Computed values

Formula & Symmetry & Theory & Computed smallest direct gap [eV] \\
\hline
ordered W0.5Mo0.5O2 & P-6m2 & GW (G0W0 from PBEsol) & 2.094 \\
CdZn2Sc2O6 & R3m & PBEsol & 1.391 \\
Pb2ZrHfO6 & Fm-3m & PBEsol & 2.369 \\
LuAlS3 & C2/m & PBE & 1.923 \\